Computed values

crystal	symmetry	case	method	remark	result
Ru2Al3	I4/mmm	In diffusion via vacancies, replacing aluminum, with an aluminum-site vacancy as its partner	RPBE on r2SCAN geometries	the same calculation in r2SCAN missed its lab check; an upper bound	E_a for diffusion at constant c_v 1.04 eV
reaction SiF3N(CH3)2* → SiF2N(CH3)2* + F* on Si-terminated ZrSi2(021) (axes c < a < b)	-	-	harmonic transition-state theory on r2SCAN+rVV10//rev-vdW-DF2	the same calculation in rev-vdW-DF2 missed its lab check on barriers	log10 of the forward rate coefficient in s⁻¹ at 200 °C 8.0; log10 of the forward rate coefficient in s⁻¹ at 300 °C 8.7; log10 of the forward rate coefficient in s⁻¹ at 400 °C 9.2; log10 k_b (s⁻¹ per site, unit coverages) at 300 °C 1.8; log10 γ at 300 °C, γ = reaction probability per gas-surface collision -3.7
anatase (TiO2)	-	Mn-on-Ti substitution (MnTi), charge +1, spin 2, about Cs symmetry, nucleus: Mn with 6 O at 1.84 to 1.94 Å, part of the defect and with the most spin	DD-PBE0 on HSE06 geometries	transition-metal guests' couplings missed their lab check; a lower, rearranged state exists; a state with opposed spins is lower; the ground state is unsure; the orbital term is left out, and may be large	isotropic ⁵⁵Mn HFC a_iso -101 MHz; ⁵⁵Mn dipolar HFC constant (A∥ − A_iso)/2 1.96 MHz
*CH3CH2I → *CH2CH2I + *H on Mo(110) predosed with oxygen to 10.7 atoms nm⁻²	-	A = 1.12 nm²	harmonic transition-state theory on optB88-vdW//rev-vdW-DF2	the same calculation in rev-vdW-DF2 missed its lab check on clean surfaces' barriers; the layer rearranges into a higher form than its reference, and a lower one may exist; the layer rearranges into a lower form than its reference; the layer has a lower arrangement that the search missed; the barrier may be too high, as the path starts above the reactants' lowest state; further bonds break past the saddle	log10 k_b (s⁻¹ per site, unit coverages) at 300 °C 5.8
Al2O3 on (001)-oriented Si	-	Al atom (bonded to 4 O at 1.72 to 1.95 Å; 3.6 Å from the defect's centre; 3.0 Å into the amorphous Al2O3 from the interface) at a Si dangling bond (backed by two Si and one O) (charge +1; 0.1 Å into the Si from the interface) in a stack	HSE06 ΔSCF	atoms' shifts narrowly missed their lab check; one small model of the interface; the frozen core made Al's shifts 12% off in test molecules	change in the same atom's Al 2p binding energy on introducing the defect 1.65 eV
ABC-type thermal ALD of W on W(110) (A = WF6, B = HI, C = H2)	-	doses: 10 Pa for 2 s then 100 Pa for 10 s then 100 Pa for 10 s, with 5 s purges	a mean-field microkinetic model on RPBE//rev-vdW-DF2 (worse than guessing on published processes)	this model missed its lab check; self-limited growth	net growth per cycle (GPC) of W at 200 °C 0.32 atoms/nm²; net growth per cycle (GPC) of W at 300 °C 1.6 atoms/nm²; net growth per cycle (GPC) of W at 400 °C 0.25 atoms/nm²
O interstitial defect near the Al2SiO5–GaN(0001) interface	-	1.3 Å deep in amorphous Al2SiO5, from the N-face GaN(000-1) interface (no. 2), bonded to 2 Al and 1 Si (charge +2) or to 3 Al (charge -2)	DFT-HSE06	one site in one model; one charge is only metastable; the glass itself may hold the carrier; the defect moves or rebonds away from this site; this method missed its lab check	thermodynamic charge transition level ε(+2/+1) referenced to the GaN valence band maximum -0.59 eV; E_C − E_t (+2/+1, GaN) 3.80 eV; +2/+1 CTL referenced to the VBM of amorphous Al2SiO5 0.34 eV; energy from the +2/+1 transition level up to the amorphous Al2SiO5 CBM 5.37 eV
glassy In2O3	-	In atom (bonded to 6 O; 2.92 Å from the defect) at interstitial H (charge -1; as a hydroxyl; nearest metals In at 2.5 Å, In at 2.6 Å, In at 2.7 Å, In at 2.8 Å and In at 2.9 Å)	DFT-r2SCAN	such values missed their lab check, which had only other elements; a learned potential made the glass; it may ionize in a larger cell; metals trap two of the electrons, and in HSE06 such forms are almost never as stable as charge +1; includes a lasting rearrangement of the glass	¹¹⁵In NQCC (C_Q) -258 MHz; quadrupolar asymmetry parameter η_Q 0.20